crystal & system & theory & remark & defect-induced initial-state Zr 3d core-level shift for one atom 3.9 Å from the defect center [eV] \\
\hline
W(001)/o-Hf$_{0.5}$Zr$_{0.5}$O$_{2}$/W(001) capacitor & N on O's site (1.8 Å into the orthorhombic Hf0.5Zr0.5O2 from the electrode's outer plane that the polarization points away from; nearest its centre are N at 0.0 Å, W at 1.9 Å and Zr at 2.1 Å) in a stack & PBEsol on r2SCAN geometries & atoms' shifts narrowly missed their lab check; one small model of the interface & 0.02 \\